[DFT-PBEsol] P42/nmc-phase Hf0.5Zr0.5O2 whose cation sites are 18.8% Gd and whose O sites are 4.69% vacant, the vacancies compensating the dopant, no applied stress, one SQS realization with cell contents Hf13Zr13Gd6O61 (remark: not checked against measurements; the tetragonal cell is distorted, and is tetragonal only on average; nearer to cubic than to tetragonal): smallest of the three pseudocubic lattice parameters = 5.132 Å, intermediate axis length of the pseudocubic unit cell = 5.141 Å, pseudocubic long-axis length = 5.141 Å
[r²SCAN+rVV10] initially bare Al(110), after adsorbing 1.1 I per nm², reaction I(g) → I(surface), 0.90 nm² cell (remark: this method missed its lab check): coverage-averaged reaction energy, 0 → this coverage = -2.79 eV
[rev-vdW-DF2] Ni2Si (Pnma) (remark: not checked against measurements): Gf at 200 °C (harmonic phonon calculation) = -0.540 eV/atom, Gf at 300 °C (harmonic phonon calculation) = -0.541 eV/atom, Gf at 400 °C (harmonic phonon calculation) = -0.543 eV/atom
[transition-state theory on PBE0-D3(BJ)] the gas-phase reaction Ta(OtBu)5 + H2S → Ta(OtBu)4(SH) + tBuOH (remark: not checked against measurements; the saddle lies below the separated products; the barrier from the reactants' complex may be much higher): common logarithm of the pseudo-unimolecular rate constant in s⁻¹ at 200 °C with the co-reactant at 100 Pa = 1.4, common logarithm of the pseudo-unimolecular rate constant in s⁻¹ at 300 °C with the co-reactant at 100 Pa = 1.4, common logarithm of the pseudo-unimolecular rate constant in s⁻¹ at 400 °C with the co-reactant at 100 Pa = 1.5
[harmonic transition-state theory on optB88-vdW//rev-vdW-DF2] surface decomposition of SiFI* to SiI* + F* on the Si termination of NiSi2(111) (remark: the same calculation in rev-vdW-DF2 missed its lab check on barriers; only an estimate, as no saddle converged): log10(kf/s⁻¹) at 200 °C = 5.6, log10(kf/s⁻¹) at 300 °C = 6.8, log10(kf/s⁻¹) at 400 °C = 7.7, log10 of the reverse rate constant in s⁻¹ at 300 °C, per site at unit coverages = 3.8
[r²SCAN+rVV10] otherwise clean Si(001)-2×1, with its top layer of Ge, reaction CH(CH3)2* → H* + C3H6(g) (β-hydride elimination; the group's β H atom goes to a surface Ge atom that is two bonds from its site) at the two atoms of one dimer (Ge-CH(CH3)2 and Ge-H), 2.36 nm² cell (remark: its k-points omit Γ, so the gap may be too wide): E_HOMO (slab, vs. vacuum, before reaction) = -5.18 eV, E_LUMO − E_vac of the slab before reaction = -4.28 eV
[optB88-vdW//r²SCAN+rVV10] clean TiSi2(001) with the C54 structure, reaction HfCl4 → HfCl3* + Cl* at a full inhibitor layer of trimethoxy(propyl)silane (bound by Si(nPr)(OMe)3 → SiC5H13O2* + CH3O*; 1.3 per nm²), 1.57 nm² periodic slab model (remark: not checked against measurements; from a constrained structure, not a true saddle; the inhibitors move aside, over an unknown barrier; the slab has a lower form): ΔETS (vs. separated reactants) = -2.61 eV, ΔETS = ETS(with inhibitor) − ETS(without inhibitor), best site on each surface = 0.61 eV
[DLPNO-CCSD(T)/CBS//B3LYP-D4 plus ωB97M-V/SMD solvation] process NH3 + SiBr(SiH3)3 → HBr + Si(NH2)(SiH3)3 in the aqueous phase, in pure water, 1 M undissociated molecules, continuum solvation only (remark: checked against only a few measurements): ΔG_rxn at 25 °C = 63.9 kJ mol⁻¹